GFN1-xTB (tight binding) gives InB3As4 (R3m) (at 10 GPa) a mean atomic volume of 14 Å³ per atom.